ZrPtAl in P$\bar{6}$2c by r2SCAN → SC transition temperature (mu star = 0.10) 7.7 K, SC transition temperature (mu star = 0.16) 4.6 K
CaNi$_2$Si$_2$ in I4/mmm by r2SCAN → SC transition temperature (mu star = 0.10) 0.27 K, SC transition temperature (mu star = 0.16) 0.00 K
La$_2$Ir$_2$Cu in Immm by r2SCAN → SC transition temperature (mu star = 0.10) 2.3 K, SC transition temperature (mu star = 0.16) 1.1 K
YMg$_2$ Laves phase by r2SCAN → SC transition temperature (mu star = 0.10) 0.30 K, SC transition temperature (mu star = 0.16) 0.00 K
CaIrSi$_3$ in I4mm by r2SCAN → SC transition temperature (mu star = 0.10) 5.2 K, SC transition temperature (mu star = 0.16) 2.3 K
CsCl-type ZrOs by PBEsol with spin–orbit coupling → SC transition temperature (mu star = 0.10) 0.00 K, SC transition temperature (mu star = 0.16) 0.00 K
YPt$_2$In in P6$_3$/mmc by PBEsol with spin–orbit coupling → SC transition temperature (mu star = 0.10) 0.68 K, SC transition temperature (mu star = 0.16) 0.12 K
C40 NbSi2 in P6222 by r2SCAN → SC transition temperature (mu star = 0.10) 0.67 K, SC transition temperature (mu star = 0.16) 0.00 K
Y$_2$NiZn in P2$_1$/m by r2SCAN → SC transition temperature (mu star = 0.10) 2.0 K, SC transition temperature (mu star = 0.16) 0.72 K
La$_2$Pd$_6$Zn in P$\bar{3}$m1 by r2SCAN → SC transition temperature (mu star = 0.10) 0.00 K, SC transition temperature (mu star = 0.16) 0.00 K
Sc$_2$Pt in Pnma by PBEsol with spin–orbit coupling → SC transition temperature (mu star = 0.10) 1.5 K, SC transition temperature (mu star = 0.16) 0.43 K
LaIrGe in I4$_1$md by PBEsol with spin–orbit coupling → SC transition temperature (mu star = 0.10) 0.87 K, SC transition temperature (mu star = 0.16) 0.23 K
Sc2HfAl9 in P4/mmm by r2SCAN → SC transition temperature (mu star = 0.10) 0.00 K, SC transition temperature (mu star = 0.16) 0.00 K
Ca$_3$Ni$_3$Si$_2$ in Pnma by PBEsol → SC transition temperature (mu star = 0.10) 0.00 K, SC transition temperature (mu star = 0.16) 0.00 K
Y$_6$ScSe$_8$ in Fm$\bar{3}$m by r2SCAN → SC transition temperature (mu star = 0.10) 0.81 K, SC transition temperature (mu star = 0.16) 0.14 K
vulcanite CuTe in Pmmn by PBEsol with spin–orbit coupling → SC transition temperature (mu star = 0.10) 1.0 K, SC transition temperature (mu star = 0.16) 0.36 K
CdI2-type TiTe$_2$ by r2SCAN → SC transition temperature (mu star = 0.10) 0.00 K, SC transition temperature (mu star = 0.16) 0.00 K
Pt$_6$Si$_5$ in P2$_1$/m by PBEsol → SC transition temperature (mu star = 0.10) 0.00 K, SC transition temperature (mu star = 0.16) 0.00 K
BaZnSn in P6$_3$/mmc by r2SCAN → SC transition temperature (mu star = 0.10) 0.00 K, SC transition temperature (mu star = 0.16) 0.00 K
Li$_{15}$Ge$_4$ in I$\bar{4}$3d by r2SCAN → SC transition temperature (mu star = 0.10) 1.8 K, SC transition temperature (mu star = 0.16) 0.37 K
CaZnSn in P63mc by PBEsol with spin–orbit coupling → SC transition temperature (mu star = 0.10) 0.00 K, SC transition temperature (mu star = 0.16) 0.00 K
BaTl2 in P63/mmc by r2SCAN → SC transition temperature (mu star = 0.10) 0.00 K, SC transition temperature (mu star = 0.16) 0.00 K
Ti$_4$N$_3$ in Cmmm by r2SCAN → SC transition temperature (mu star = 0.10) 2.9 K, SC transition temperature (mu star = 0.16) 0.64 K
ScRuGe in P-62m by r2SCAN → SC transition temperature (mu star = 0.10) 0.37 K, SC transition temperature (mu star = 0.16) 0.00 K
Ca$_2$SnGe$_2$ in P4/mbm by PBEsol with spin–orbit coupling → SC transition temperature (mu star = 0.10) 1.4 K, SC transition temperature (mu star = 0.16) 0.38 K
HfGeS in P4/nmm by r2SCAN → SC transition temperature (mu star = 0.10) 0.00 K, SC transition temperature (mu star = 0.16) 0.00 K
Hf$_3$Te$_2$ in I4/mmm by r2SCAN → SC transition temperature (mu star = 0.10) 0.24 K, SC transition temperature (mu star = 0.16) 0.00 K
Ti$_2$ZnC in P6$_3$/mmc by r2SCAN → SC transition temperature (mu star = 0.10) 0.87 K, SC transition temperature (mu star = 0.16) 0.18 K
ZrSiTe in P4/nmm by PBEsol with spin–orbit coupling → SC transition temperature (mu star = 0.10) 0.00 K, SC transition temperature (mu star = 0.16) 0.00 K
Y$_3$HfN$_4$ in Cmmm by PBEsol with spin–orbit coupling → SC transition temperature (mu star = 0.10) 0.28 K, SC transition temperature (mu star = 0.16) 0.00 K
Re$_3$N in P$\bar{6}$m2 by r2SCAN → SC transition temperature (mu star = 0.10) 2.9 K, SC transition temperature (mu star = 0.16) 0.85 K
Rh2Sb in Pnma by PBEsol with spin–orbit coupling → SC transition temperature (mu star = 0.10) 0.21 K, SC transition temperature (mu star = 0.16) 0.00 K